{"formula": "NH/TiN(111) (1 ML, bulk-continuation N sites)", "case": "N atom (in F2HN, which has no bond to the surface; bonded to H and 2 F; donating an H bond to N) of reacted NF3 (split into F2HN (with H from the slab, with no bond to the surface) and F (on Ti)), coverage 1.08 per nm²", "xc": "r²SCAN+rVV10", "remark": "an idealized termination; other products may be lower", "interatomic distance between bonded N and H atoms [Å]": 1.05, "minimum N–F bond length [Å]": 1.41, "longest N–F bond length [Å]": 1.42, "length of the hydrogen bond donated to nitrogen, measured between H and the acceptor [Å]": 1.94, "height above the topmost non-hydrogen atom of the adsorbate-free surface [Å]": 2.8}
{"formula": "bare Si0.5Ge0.5(100), with buckled dimers (p(2×2))", "case": "N atom (bonded to 2 H and N) of intact adsorbed N2H4, coverage 0.82 per nm²", "xc": "r²SCAN+rVV10", "remark": "one random arrangement of the alloy", "interatomic distance between bonded N and H atoms [Å]": 1.02, "r(N-N) [Å]": 1.46, "height above the topmost non-hydrogen atom of the adsorbate-free surface [Å]": 2.1}
{"formula": "AlN(10-10) fully covered with Al-NH2 and N-H groups (one NH2 per top Al, one H per top N)", "case": "surface N atom (bonded to H and Al, and to W of the adsorbate; 0.2 Å above the adsorbate-free surface's top heavy atom) beside intact adsorbed WF6, coverage 1.08 per nm²", "xc": "r²SCAN+rVV10", "remark": "at best metastable, as a reacted form is lower; a bond of the surface opens", "interatomic distance between bonded N and H atoms [Å]": 1.02, "interatomic distance between bonded N and Al atoms [Å]": 1.86, "interatomic distance of the N-W bond (substrate to adsorbate) [Å]": 1.95}
{"formula": "bare Ir(111)", "case": "N atom (in NH; bonded to H, and to 3 Ir of the surface) of the adsorbed product of the step NH2* → NH* + H* (earlier: NH2 is adsorbed alone), coverage 0.98 per nm²", "xc": "r²SCAN+rVV10", "remark": "the product may have lower forms", "interatomic distance between bonded N and H atoms [Å]": 1.01, "closest N–Ir contact distance to the surface [Å]": 1.99, "length of the longest bond from nitrogen to surface iridium [Å]": 2.02, "height above the topmost non-hydrogen atom of the adsorbate-free surface [Å]": 1.3}
{"formula": "fluorinated monoclinic HfO2(001), with 7.6 bridging F per nm²", "case": "N atom (bonded to H and 2 Si) of intact adsorbed SiMe3(NHSiMe3), coverage 0.95 per nm²", "xc": "r²SCAN+rVV10", "remark": "one of several forms of this termination; the surface is metastable, as it has a lower form", "interatomic distance between bonded N and H atoms [Å]": 1.02, "interatomic distance between bonded N and Si atoms [Å]": 1.73, "height above the topmost non-hydrogen atom of the adsorbate-free surface [Å]": 2.7}